formula; space group; method; remark; heat of formation [eV atom⁻¹]
Pb4HgS5; R-3m; r2SCAN; -; -0.6
In5P3AsSb; Cm, #8; SCAN+rVV10; doubtful: it includes the strain energy of another functional's geometry; -0.3
V3Nb; P4/mmm, #123; SevenNet-l3i5 (machine-learned potential); -; 0.1
Ta2CTe2; R-3m, #166; r²SCAN+D3(BJ); -; -0.6
Sc4Pb3Ge; Cm, #8; LDA; -; -0.6
In3Al2N2P3; R3m, #160; r²SCAN+D4; -; -0.4
In5PBi2Sb2; C2/m, #12; HSE06; -; 0.0
boron orthophosphate (BPO4); F-43m, #216; r2SCAN; -; -2.3